Formula & Symmetry & Theory & Result \\
\hline
LiMg10O10HF2 & R-3m & r2SCAN+rVV10 & electron density-of-states effective mass 0.50 m_0; DOS effective mass md* for holes 6.31 m_0; smallest vertical gap to the next band up among states near the conduction band edge 0.42 eV; lightest principal electron mass 0.47 m_0; abs(Ec↑ − Ec↓) 0.00 eV; vertical energy gap from the conduction band edge to the next band up 0.42 eV \\
Dy3CdO2B2H8Br4F & P3 & r2SCAN+rVV10 & electron density-of-states effective mass 2.14 m_0; DOS effective mass md* for holes 6.63 m_0; smallest vertical gap to the next band up among states near the conduction band edge 0.32 eV; lightest principal electron mass 0.84 m_0; vertical energy gap from the conduction band edge to the next band up 0.40 eV; mh* along the lightest direction 3.17 m_0 \\
AlLaSrO4 & I4mm & r2SCAN meta-GGA & electron density-of-states effective mass 0.70 m_0; DOS effective mass md* for holes 6.19 m_0; smallest vertical gap to the next band up among states near the conduction band edge 1.64 eV; lightest principal electron mass 0.61 m_0; maximum directional electron effective mass 1.02 m_0; abs(Ec↑ − Ec↓) 0.00 eV \\
LuAcS3 & Pnma & r2SCAN+rVV10, without spin-orbit coupling, at 300 K & electron density-of-states effective mass 1.12 m_0; DOS effective mass md* for holes 0.74 m_0 \\
Zr2PdZn11Ba12S28 & Fmm2 & r2SCAN, without spin-orbit coupling, at 300 K & electron density-of-states effective mass 2.73 m_0; DOS effective mass md* for holes 5.91 m_0 \\
Be2ZnS3 & Cc & r2SCAN meta-GGA & electron density-of-states effective mass 0.44 m_0; DOS effective mass md* for holes 1.39 m_0; smallest vertical gap to the next band up among states near the conduction band edge 1.03 eV; lightest principal electron mass 0.31 m_0; maximum directional electron effective mass 0.78 m_0; abs(Ec↑ − Ec↓) 0.00 eV \\
Mg2SrAs2 & P-3m1 & r2SCAN, without spin-orbit coupling, at 300 K & electron density-of-states effective mass 1.41 m_0; DOS effective mass md* for holes 1.55 m_0 \\
ordered Ge0.6875Si0.3125O2 & Cmmm & r2SCAN meta-GGA & electron density-of-states effective mass 0.34 m_0; DOS effective mass md* for holes 1.38 m_0; smallest vertical gap to the next band up among states near the conduction band edge 0.47 eV; lightest principal electron mass 0.32 m_0; maximum directional electron effective mass 0.37 m_0; abs(Ec↑ − Ec↓) 0.00 eV \\
DyNaO2 & Fd-3m & r2SCAN+rVV10 & electron density-of-states effective mass 1.11 m_0; DOS effective mass md* for holes 15.21 m_0; smallest vertical gap to the next band up among states near the conduction band edge 0.00 eV; lightest principal electron mass 0.70 m_0; maximum directional electron effective mass 0.70 m_0; abs(Ec↑ − Ec↓) 0.00 eV \\
AlAuY2O5 & P31m & r2SCAN meta-GGA & electron density-of-states effective mass 2.76 m_0; DOS effective mass md* for holes 7.60 m_0; smallest vertical gap to the next band up among states near the conduction band edge 0.44 eV; lightest principal electron mass 0.58 m_0; maximum directional electron effective mass 6.63 m_0; abs(Ec↑ − Ec↓) 0.00 eV \\
GaAlAs2O8 & P-1 & r2SCAN+rVV10 & electron density-of-states effective mass 0.32 m_0; DOS effective mass md* for holes 8.20 m_0; smallest vertical gap to the next band up among states near the conduction band edge 1.72 eV; lightest principal electron mass 0.31 m_0; maximum directional electron effective mass 0.36 m_0; abs(Ec↑ − Ec↓) 0.00 eV \\
InGa3B4O12 & P2_1/c & r2SCAN+rVV10 & electron density-of-states effective mass 0.55 m_0; DOS effective mass md* for holes 7.62 m_0; smallest vertical gap to the next band up among states near the conduction band edge 1.64 eV; lightest principal electron mass 0.43 m_0; maximum directional electron effective mass 0.94 m_0; abs(Ec↑ − Ec↓) 0.00 eV \\
ZnLi2S2 & P4_2/nmc & r2SCAN meta-GGA & electron density-of-states effective mass 0.29 m_0; DOS effective mass md* for holes 2.85 m_0; smallest vertical gap to the next band up among states near the conduction band edge 0.40 eV; lightest principal electron mass 0.27 m_0; maximum directional electron effective mass 0.35 m_0; abs(Ec↑ − Ec↓) 0.00 eV \\
Mg2CdBe2Te5 & Cc & r2SCAN+rVV10, without spin-orbit coupling, at 300 K & electron density-of-states effective mass 1.29 m_0; DOS effective mass md* for holes 1.04 m_0 \\
wurtz-stannite MgCu2SiS4 & - & r2SCAN meta-GGA & electron density-of-states effective mass 0.29 m_0; DOS effective mass md* for holes 1.61 m_0; smallest vertical gap to the next band up among states near the conduction band edge 0.38 eV; lightest principal electron mass 0.26 m_0; maximum directional electron effective mass 0.36 m_0; abs(Ec↑ − Ec↓) 0.00 eV \\
HgCa6I12 & R-3 & r2SCAN, without spin-orbit coupling, at 300 K & electron density-of-states effective mass 2.10 m_0; DOS effective mass md* for holes 11.69 m_0 \\
wurtzite BeTe & - & r2SCAN+rVV10 & electron density-of-states effective mass 1.41 m_0; DOS effective mass md* for holes 0.96 m_0; smallest vertical gap to the next band up among states near the conduction band edge 0.72 eV; lightest principal electron mass 0.27 m_0; maximum directional electron effective mass 1.21 m_0; abs(Ec↑ − Ec↓) 0.00 eV \\
CF & P6_3mc & r2SCAN+rVV10 & electron density-of-states effective mass 0.53 m_0; DOS effective mass md* for holes 3.33 m_0; smallest vertical gap to the next band up among states near the conduction band edge 0.53 eV; lightest principal electron mass 0.47 m_0; maximum directional electron effective mass 0.71 m_0; abs(Ec↑ − Ec↓) 0.00 eV \\
BeBCN3 & P6_3/m & a calculation of effective masses (r2SCAN on HSE06's structure, without spin-orbit coupling) & electron density-of-states effective mass 0.53 m_0; DOS effective mass md* for holes 4.62 m_0; ⟨mh*⟩ 1.44 m_0; smallest vertical gap to the next band up among states near the conduction band edge 0.30 eV; lightest principal electron mass 0.27 m_0; maximum directional electron effective mass 2.15 m_0 \\
Ge2SiO6 & C2/m & r2SCAN+rVV10 & electron density-of-states effective mass 0.36 m_0; DOS effective mass md* for holes 4.59 m_0; smallest vertical gap to the next band up among states near the conduction band edge 2.07 eV; lightest principal electron mass 0.31 m_0; maximum directional electron effective mass 0.44 m_0; abs(Ec↑ − Ec↓) 0.00 eV \\
CdOHF & Pnma & r2SCAN+rVV10 & electron density-of-states effective mass 0.40 m_0; DOS effective mass md* for holes 4.01 m_0; smallest vertical gap to the next band up among states near the conduction band edge 1.60 eV; lightest principal electron mass 0.37 m_0; maximum directional electron effective mass 0.46 m_0; abs(Ec↑ − Ec↓) 0.00 eV \\
K2Ba3Hf2O5ClF5 & P4mm & r2SCAN+rVV10 & electron density-of-states effective mass 0.57 m_0; DOS effective mass md* for holes 1.29 m_0; smallest vertical gap to the next band up among states near the conduction band edge 0.11 eV; lightest principal electron mass 0.36 m_0; abs(Ec↑ − Ec↓) 0.00 eV; vertical energy gap from the conduction band edge to the next band up 0.18 eV \\
alpha-GaO2H & - & r2SCAN meta-GGA & electron density-of-states effective mass 0.31 m_0; DOS effective mass md* for holes 9.49 m_0; smallest vertical gap to the next band up among states near the conduction band edge 2.18 eV; lightest principal electron mass 0.30 m_0; maximum directional electron effective mass 0.34 m_0; abs(Ec↑ − Ec↓) 0.00 eV \\
monoclinic In2Ge2O7 & - & r2SCAN+rVV10 & electron density-of-states effective mass 0.27 m_0; DOS effective mass md* for holes 5.16 m_0; smallest vertical gap to the next band up among states near the conduction band edge 4.49 eV; lightest principal electron mass 0.26 m_0; maximum directional electron effective mass 0.29 m_0; abs(Ec↑ − Ec↓) 0.00 eV \\
SnZnLiSbO6 & R3 & r2SCAN+rVV10 & electron density-of-states effective mass 0.31 m_0; DOS effective mass md* for holes 4.63 m_0; smallest vertical gap to the next band up among states near the conduction band edge 4.27 eV; lightest principal electron mass 0.31 m_0; maximum directional electron effective mass 0.33 m_0; abs(Ec↑ − Ec↓) 0.00 eV \\
Sn3In4O12 & P-1 & a calculation of effective masses (r2SCAN on HSE06's structure, without spin-orbit coupling) & electron density-of-states effective mass 0.20 m_0; DOS effective mass md* for holes 10.72 m_0; ⟨mh*⟩ 9.66 m_0; smallest vertical gap to the next band up among states near the conduction band edge 2.08 eV; lightest principal electron mass 0.20 m_0; maximum directional electron effective mass 0.21 m_0 \\
PtKAsS2 & P2_1 & r2SCAN meta-GGA & electron density-of-states effective mass 2.52 m_0; DOS effective mass md* for holes 3.30 m_0; r²SCAN mean hole effective mass mh* 1.65 m_0; smallest vertical gap to the next band up among states near the conduction band edge 0.34 eV; lightest principal electron mass 0.59 m_0; maximum directional electron effective mass 2.30 m_0 \\
Cs3K(TeO3)2 & P-1 & r2SCAN+rVV10 & electron density-of-states effective mass 4.27 m_0; DOS effective mass md* for holes 5.16 m_0; smallest vertical gap to the next band up among states near the conduction band edge 0.04 eV; lightest principal electron mass 1.90 m_0; maximum directional electron effective mass 9.65 m_0; abs(Ec↑ − Ec↓) 0.00 eV \\
Ga2S3 & Cmc2_1 & r2SCAN+rVV10, without spin-orbit coupling, at 300 K & electron density-of-states effective mass 0.42 m_0; DOS effective mass md* for holes 3.90 m_0 \\
xenotime-type HoAsO4 & - & r2SCAN+rVV10 & electron density-of-states effective mass 0.45 m_0; DOS effective mass md* for holes 5.61 m_0; smallest vertical gap to the next band up among states near the conduction band edge 1.98 eV; lightest principal electron mass 0.43 m_0; maximum directional electron effective mass 0.48 m_0; abs(Ec↑ − Ec↓) 0.00 eV \\
wurtzite BeSe & - & r2SCAN+rVV10 & electron density-of-states effective mass 0.66 m_0; DOS effective mass md* for holes 1.31 m_0; smallest vertical gap to the next band up among states near the conduction band edge 3.87 eV; lightest principal electron mass 0.29 m_0; maximum directional electron effective mass 0.48 m_0; abs(Ec↑ − Ec↓) 0.00 eV \\
Bi3GaO6 & Cmc21 & r2SCAN meta-GGA & electron density-of-states effective mass 2.76 m_0; DOS effective mass md* for holes 3.94 m_0; smallest vertical gap to the next band up among states near the conduction band edge 0.00 eV; lightest principal electron mass 0.54 m_0; maximum directional electron effective mass 1.94 m_0; abs(Ec↑ − Ec↓) 0.00 eV \\